First-principles data

an isolated pair of neutral Os and Pb atoms, lowest electronic state found, spin-unrestricted / scalar-relativistic r2SCAN / 2M_S at R = 1.1 Å: 0.00 / 2M_S at R = 1.2 Å: 0.00 / 2M_S at R = 1.3 Å: 0.00 / 2M_S at R = 1.4 Å: 0.00 / 2M_S at R = 1.5 Å: 0.00 / 2M_S at R = 1.6 Å: 2
an isolated pair of neutral Sb and Tl atoms, lowest electronic state found, spin-unrestricted / scalar-relativistic r2SCAN / 2M_S at R = 1.6 Å: 0.00 / 2M_S at R = 1.8 Å: 0.00 / 2M_S at R = 2 Å: 0.00 / 2M_S at R = 2.2 Å: 2 / 2M_S at R = 2.4 Å: 2 / 2M_S at R = 2.6 Å: 2
rubidium–iridium neutral-atom pair in isolation, spin treatment: unrestricted, state: lowest found / scalar-relativistic r2SCAN / 2M_S at R = 1.4 Å: 0.00 / 2M_S at R = 1.5 Å: 0.00 / 2M_S at R = 1.6 Å: 0.00 / 2M_S at R = 1.8 Å: 0.00 / 2M_S at R = 2 Å: 2 / 2M_S at R = 2.2 Å: 2
an isolated pair of neutral H and Br atoms, lowest electronic state found, spin-unrestricted / scalar-relativistic r2SCAN / 2M_S at R = 0.6 Å: 0.00 / 2M_S at R = 0.7 Å: 0.00 / 2M_S at R = 0.8 Å: 0.00 / 2M_S at R = 0.9 Å: 0.00 / 2M_S at R = 1 Å: 0.00 / 2M_S at R = 1.1 Å: 0.00
oxygen–iodine neutral-atom pair in isolation, spin treatment: unrestricted, state: lowest found / scalar-relativistic r2SCAN / 2M_S at R = 1.1 Å: 1 / 2M_S at R = 1.2 Å: 1 / 2M_S at R = 1.3 Å: 1 / 2M_S at R = 1.4 Å: 1 / 2M_S at R = 1.5 Å: 1 / 2M_S at R = 1.6 Å: 1
neon–aluminum neutral-atom pair in isolation, spin treatment: unrestricted, state: lowest found / scalar-relativistic r2SCAN / 2M_S at R = 0.4 Å: 1 / 2M_S at R = 0.45 Å: 1 / 2M_S at R = 0.5 Å: 1 / 2M_S at R = 0.6 Å: 1 / 2M_S at R = 0.7 Å: 1 / 2M_S at R = 0.8 Å: 1
lithium–iridium neutral-atom pair in isolation, spin treatment: unrestricted, state: lowest found / scalar-relativistic r2SCAN / 2M_S at R = 0.4 Å: 0.00 / 2M_S at R = 0.45 Å: 0.00 / 2M_S at R = 0.5 Å: 0.00 / 2M_S at R = 0.6 Å: 0.00 / 2M_S at R = 0.7 Å: 0.00 / 2M_S at R = 0.8 Å: 0.00
gold–thallium neutral-atom pair in isolation, spin treatment: unrestricted, state: lowest found / scalar-relativistic r2SCAN / 2M_S at R = 0.45 Å: 2 / 2M_S at R = 0.6 Å: 2 / 2M_S at R = 0.7 Å: 2 / 2M_S at R = 0.8 Å: 2 / 2M_S at R = 0.9 Å: 2 / 2M_S at R = 1 Å: 2
an isolated pair of neutral F and Cl atoms, lowest electronic state found, spin-unrestricted / scalar-relativistic MP2 (remark: unlike r2SCAN's) / 2M_S at R = 0.15 Å: 0.00 / 2M_S at R = 0.2 Å: 0.00 / 2M_S at R = 0.25 Å: 0.00 / 2M_S at R = 0.3 Å: 0.00 / 2M_S at R = 0.35 Å: 0.00
nitrogen–niobium neutral-atom pair in isolation, spin treatment: unrestricted, state: lowest found / scalar-relativistic Hartree-Fock (remark: unlike r2SCAN's) / 2M_S at R = 0.7 Å: 4 / 2M_S at R = 0.8 Å: 4 / 2M_S at R = 0.9 Å: 2 / 2M_S at R = 1 Å: 2
molybdenum–gold neutral-atom pair in isolation, spin treatment: unrestricted, state: lowest found / scalar-relativistic r2SCAN / 2M_S at R = 1.4 Å: 3 / 2M_S at R = 1.5 Å: 5 / 2M_S at R = 1.6 Å: 5 / 2M_S at R = 1.8 Å: 5 / 2M_S at R = 2 Å: 5 / 2M_S at R = 2.2 Å: 5
aluminum–sulfur neutral-atom pair in isolation, spin treatment: unrestricted, state: lowest found / scalar-relativistic Hartree-Fock (remark: unlike r2SCAN's) / 2M_S at R = 0.3 Å: 3